| compound | symmetry | case | functional | remark | result |
|---|---|---|---|---|---|
| ordered Ga0.5Al0.5As | P1, No. 1 | neutral point defect V_{Ga} (site 1 of 2), 32-atom cell | r2SCAN | doubtful: the moment doesn't fit the electron count, so bands are partly filled on this k-mesh | total spin moment ms of the cell 2.651 μB; highest spin moment of any atom 0.286 μB |
| Y2O3 | - | (100) film, about 11 Å thick | WC | - | calculated smallest valence-to-conduction band gap at the same k-point 3.710 eV |